Computed values

Compound, Space group, System, Functional, Remark, Result, experimental value
CoGa5Y, #123, "neutral native Co interstitial, calculated in a cell of 28 atoms", r2SCAN meta-GGA, doubtful, net spin moment of the cell 1.575 μB; largest spin moment on one atom 1.296 μB, -
RuPt, P4/mmm, "Pd substituting for Pt, under -1.6% of biaxial strain in the (001) plane, 12.5% Pd", DFT (PBEsol), -, density of states within about 0.4 eV of the Fermi level 1.286 states/eV per atom, -
MoO6W, #26, "sheet, 3 layers thick", r²SCAN+rVV10, -, cleavage energy 0.47 J/m2, -
CGeSn14, #216, -, PBE+D3(BJ), -, volume 32.2 Å³/atom, -
(110)-oriented Co4Fe surface, #139, 6.9 Å thick film, DFT (PBEsol), -, mean distance to the nearest neighbour 2.406 Å; distance between the film's outermost nuclei 5.276 Å; shortest distance between two atoms 2.386 Å, -
(010)-oriented oP10-B4Fe surface, -, 7.9 Å thick film, DFT (PBEsol), -, mean distance to the nearest neighbour 1.740 Å; distance between the film's outermost nuclei 7.309 Å; shortest distance between two atoms 1.628 Å, -
(001)-oriented cubic SnTe surface, -, 12.5 Å thick film, rSCAN, -, ionization energy 4.04 eV, -
AsS2Sb2, #12, -, DFT (PBEsol), -, mean distance from As to its 3 nearest neighbours 2.620 Å, -
Si4TiZr, #38, "neutral Si vacancy (site 2 of 4), pure-element reservoirs, 30-atom supercell", MACE-MPA-0 (machine-learned potential), -, formation energy 1.24 eV, -
Al6GaN8Sc, #12, "C incorporated on the N sublattice (next to 4 Al and 2 Ga), 12.5% C substitution", WC, -, calculated widest gap near the Fermi level 2.236 eV; calculated gap between filled and empty levels 0.000 eV, -
(11-20)-oriented HfO3Pd surface, #148, 11.0 Å thick film, DFT (PBE), -, distance between the film's outermost nuclei 10.31 Å, -
(001)-oriented rock-salt NZr surface, #225, 6.9 Å thick film, DFT (PBEsol), -, work function 2.42 eV, NZr (Fm-3m): work function = 3.9 eV
MoSi2-type CuHf2, -, "Zr incorporated on the Hf sublattice, 5.56% Zr-doped, under -0.8% (001) epitaxial strain", DFT (PBEsol), -, density of states within about 0.4 eV of the Fermi level 0.590 states/eV per atom, -
SnSiO4, Cmmm, "(010) surface, 9.7 Å film", PBE0@PBE, -, electron affinity 4.91 eV, -
F2HNa, #166, -, HSE06 hybrid DFT, -, calculated widest gap near the Fermi level 9.064 eV; calculated gap between filled and empty levels 9.064 eV, -
(010)-oriented O6Pb2TiZr surface, #38, 12.0 Å thick film, DFT (PBE), -, mean distance to the nearest neighbour 2.026 Å; distance between the film's outermost nuclei 11.60 Å; shortest distance between two atoms 1.735 Å, -
C14 Mg2Y, -, "neutral Mg antisite on the Y site, calculated in a cell of 36 atoms", DFT (PBE), -, density of states within about 0.4 eV of the Fermi level 0.951 states/eV per atom, -
Cd2HgMgTe4, #82, -, MACE-MPA-0 (machine-learned potential), -, bulk modulus 34 GPa, -
ZrSSe, P3m1, "sheet, 2 layers", PBE+D3(BJ), -, mean distance to the nearest neighbour 2.598 Å; height between the outermost atoms 8.957 Å; mean spacing of the layers 5.906 Å, -
Ge3MgMn6Sn3, #187, -, PET-OMat-S (machine-learned potential), -, transverse speed of sound in a polycrystal 2.651 km/s; elastic Debye temperature 347.6 K, -
GeN8Si5, #82, "Al incorporated on the Si sublattice (site 2 of 2), 20% Al substitution", HSE06 hybrid DFT, -, calculated widest gap near the Fermi level 4.085 eV; calculated gap between filled and empty levels 0.000 eV; net spin moment of the cell 1 μB; largest spin moment on one atom 0.106 μB, -
(10-10)-oriented 4H-CSi surface, #186, "8.0 Å slab, dangling bonds saturated with H", DFT (PBEsol), -, electron affinity 2.37 eV, -
AlN, -, "(001) film, approx. thickness 8 Å, In instead of the outermost Al", HSE06@PBE, -, calculated smallest direct gap 2.615 eV, -
(11-20)-oriented AlBSb2 surface, #160, 4.0 Å thick film, DFT (PBE), -, calculated band gap 1.10 eV, -